DFT results

Formula & System & Theory & Remark & Isotropic ²⁹Si hyperfine coupling a [MHz] & Axial ²⁹Si hyperfine coupling b (A∥ = a + 2b) [MHz] \\
\hline
silicon & Zn on a lattice site complexed with an interstitial F atom (Zn_Si–F_i), charge +1, spin 1, about Cs symmetry, nucleus: Si with 4 Si at 2.36 to 2.37 Å, 3.69 Å from the atom with the most spin, mean of 6 alike & r2SCAN on HSE06 geometries & the ground state is unsure; not fully relaxed; sensitive to the k-mesh; the isotropic part lacks core polarization & -5.17 & -1.82 \\